DFT results

We ran optB88-vdW//rev-vdW-DF2 on MeCp-precovered Ru(0001) (1.9 ligands/nm²) with adsorbed N$_2$H$_4$ (slab cell with a surface area of 1.59 nm²) (remark: the same calculation in rev-vdW-DF2 missed its lab check on clean surfaces; the clean surface's cell may differ in width) and found that its change in adsorption energy relative to the clean surface (positive = weaker binding) is 0.53 eV.

When H2O adsorbed on Mo(110) precovered with 4.5 N(CH3)2 per nm² (1.12 nm² cell) is calculated with RPBE//rev-vdW-DF2 (remark: the same calculation in rev-vdW-DF2 missed its lab check on clean surfaces; it binds differently on the clean surface), the change in adsorption energy relative to the clean surface (positive = weaker binding) is 0.48 eV.